r2SCAN predicts that Ba2BiAt (space group R-3m) has a density of 5.88 g/cm³ and an energy above competing phases of -37 meV/atom.
r2SCAN predicts that half-Heusler RuZrTe has a density of 8.53 g/cm³, an energy above competing phases of -53 meV/atom and a cohesive energy of 5.58 eV/atom.
PBE predicts that cubic cesium monoxide (space group Pa-3, no. 205) has a density of 4.75 g/cm³, an energy above competing phases of 93 meV/atom and a cohesive energy of 2.40 eV/atom. In experiments on Cs2O (CdI2 type), the cohesive energy is 173 kcal/mol. In experiments on Cs2O (hexagonal, R-3m), the density is 4.65 g/cm³ (298 K).
r2SCAN predicts that rhombohedral Ta2Hf2La2N5 (space group R-3m, no. 166) has a density of 11.48 g/cm³, an energy above competing phases of 162 meV/atom, a cohesive energy of 6.91 eV/atom and a states at Fermi level of 0.28 per eV per atom.
r2SCAN+rVV10 predicts that tetragonal UNI (space group P4/nmm, no. 129) has a density of 8.74 g/cm³, an energy above competing phases of -147 meV/atom and a cohesive energy of 5.72 eV/atom.
r2SCAN+U+rVV10 gives orthorhombic WAlCl8 (space group Cmcm, no. 63) a density of 3.13 g/cm³ and an energy above competing phases of 26 meV/atom.
r2SCAN gives corundum-type indium sesquioxide (space group R-3c, no. 167) a density of 7.23 g/cm³ and a cohesive energy of 4.49 eV/atom. In the lab, it shows a density of 7.3115 g/cm³ (α, corundum). In the lab, In2O3 (cubic, Ia-3) shows a cohesive energy of 4.4626 eV per atom (0 K).
PBE gives cubic NiFeTi2 (space group Fm-3m, no. 225) a density of 6.58 g/cm³, an energy above competing phases of 52 meV/atom, a cohesive energy of 5.42 eV/atom and a states at Fermi level of 1.10 per eV per atom.
r2SCAN+rVV10 gives tetragonal TcN2Cl4 (space group I4/m, no. 87) a density of 2.95 g/cm³, an energy above competing phases of 152 meV/atom and a cohesive energy of 3.67 eV/atom.
PBEsol predicts that orthorhombic MoUB4 (space group Cmmm, no. 65) has a density of 10.24 g/cm³ and a states at Fermi level of 0.90 per eV per atom.
r2SCAN+rVV10 predicts that orthorhombic Bi4Se3S3 (space group Pmn21, no. 31) has a density of 7.17 g/cm³, an energy above competing phases of 13 meV/atom and a cohesive energy of 3.19 eV/atom.
PBE predicts that α-quartz silicon dioxide (space group P3221, no. 154) has a density of 2.49 g/cm³, an energy above competing phases of 10 meV/atom and a cohesive energy of 6.38 eV/atom. When it is measured, the density is 2.65 g/cm³ (β-quartz (low-temperature, trigonal), 298 K) and the cohesive energy is 1857 kJ/mol (α-quartz, 298 K, atomisation enthalpy at 25 °C).